When orthorhombic strontium zirconium tin oxide Sr<sub>2</sub>ZrSnO<sub>6</sub> in Pmna, orthorhombic is calculated with optB86b-vdW (remark: doubtful: it includes the strain energy of another functional's geometry), the formation enthalpy is -3.04 eV/atom.

When trigonal Sn<sub>7</sub>SiC<sub>8</sub> in P3m1, trigonal is calculated with rev-vdW-DF2, the formation enthalpy is 1.00 eV/atom.

We ran PET-OMAD-S (machine-learned potential) on monoclinic HfSiC<sub>2</sub> in Cm, monoclinic and found that its formation enthalpy is -0.07 eV/atom.

When BaC2CaO6 in R-3m, #166 is calculated with GGA-PBEsol, the formation enthalpy is -2.34 eV/atom.

We ran LDA on hexagonal B<sub>6</sub>N<sub>5</sub>P in P-6m2, hexagonal (remark: doubtful: it includes the strain energy of another functional's geometry) and found that its formation enthalpy is -0.72 eV/atom.

We ran PBE+U on monoclinic potassium manganese nickel fluoride K<sub>2</sub>MnNiF<sub>8</sub> in P2<sub>1</sub>/c, monoclinic and found that its formation enthalpy is -2.71 eV/atom.

When monoclinic TiSi<sub>2</sub>O<sub>6</sub> in C2, monoclinic is calculated with MACE-MPA-0 (machine-learned potential), the formation enthalpy is -3.03 eV/atom.

We ran LDA on orthorhombic IrSbS in Pmn2<sub>1</sub>, orthorhombic and found that its formation enthalpy is -0.58 eV/atom.

We ran r²SCAN on trigonal tantalum titanium chromium carbide TaTiCrC in P-3m1, trigonal (remark: doubtful: it includes the strain energy of another functional's geometry) and found that its formation enthalpy is -0.10 eV/atom.

We ran rev-vdW-DF2 on tetragonal SbAlO<sub>3</sub> in P4mm, tetragonal and found that its formation enthalpy is -2.27 eV/atom.

We ran SevenNet-0 (machine-learned potential) on tetragonal rubidium indium copper nitride RbInCuN<sub>2</sub> in P-4m2, tetragonal and found that its formation enthalpy is 0.37 eV/atom.

When Au3In4Sn2 in P-3m1 (P-3m1 order with 33% unlike pairs) is calculated with GGA-PBEsol, the formation enthalpy is -0.22 eV/atom.